DFT results

[r2SCAN] NiGeAs [Pmn21]: formation energy per atom = -0.19 eV atom⁻¹
[r2SCAN] NiIn4 [Im-3m]: formation energy per atom = -0.07 eV atom⁻¹
[r2SCAN] Hf6IrGa2 [P-62m]: formation energy per atom = -0.54 eV atom⁻¹
[r2SCAN+rVV10] Ba5ZnI4 [I4/m]: formation energy per atom = -1.31 eV atom⁻¹
[r2SCAN] Y4SiAs2Se [I-4m2]: formation energy per atom = -1.67 eV atom⁻¹
[r2SCAN] SrAuSi3 [I4mm]: formation energy per atom = -0.38 eV atom⁻¹
[r2SCAN+rVV10] Tl2PbCeI8 [P2/m]: formation energy per atom = -0.91 eV atom⁻¹
[r2SCAN] Ba3ScTi2O9 [P-3m1]: formation energy per atom = -3.31 eV atom⁻¹
[r2SCAN] TiNbZn6 [P4/mmm]: formation energy per atom = -0.21 eV atom⁻¹
[r2SCAN+rVV10] CdAsSe2Cl [C2/m]: formation energy per atom = -0.59 eV atom⁻¹
[r2SCAN] SrCaRu2Si2 [P4mm]: formation energy per atom = -0.68 eV atom⁻¹
[r2SCAN] PtInF7 [P21/c]: formation energy per atom = -2.07 eV atom⁻¹
[r2SCAN] LaYNiCu [Amm2]: formation energy per atom = -0.24 eV atom⁻¹
[r2SCAN] Sr(BrO3)2·H2O [C2/c]: formation energy per atom = -0.81 eV atom⁻¹ [measured: formation enthalpy = -1014 kJ/mol for Sr(BrO3)2(H2O), or -0.8758 eV/atom (monoclinic)]
[r2SCAN] BaAcBS4 [P21/m]: formation energy per atom = -1.85 eV atom⁻¹
[r2SCAN+rVV10] C19H15BINO2 [P-1]: formation energy per atom = -0.16 eV atom⁻¹
[r2SCAN+U] CoP2O7 [P-1]: formation energy per atom = -1.90 eV atom⁻¹
[r2SCAN] Ti5VRu4 [P4/mmm]: formation energy per atom = -0.69 eV atom⁻¹
[r2SCAN+rVV10] MnScInSe3 [P21/m]: formation energy per atom = -1.17 eV atom⁻¹
[r2SCAN] YbZn11 [I41/amd]: formation energy per atom = -0.22 eV atom⁻¹
[r2SCAN] Ag2MnSnS4 [I-4]: formation energy per atom = -0.53 eV atom⁻¹
[r2SCAN] BaMnCoAs2 [I-4m2]: formation energy per atom = -0.77 eV atom⁻¹
[r2SCAN+rVV10] Rb2TaOCl5 [I4mm]: formation energy per atom = -2.20 eV atom⁻¹
[r2SCAN] Ti2PdAu [P4/mmm]: formation energy per atom = -0.48 eV atom⁻¹